Calculations on gaseous NiF(OH)⁺ (quartet, cation of: fluoro(hydroxo)nickel) with ωB97X-D3(BJ) yield a r(Ni-F) of 1.657 Å, a r(Ni-O) of 1.711 Å and a θ(F–Ni–O) of 172 degrees.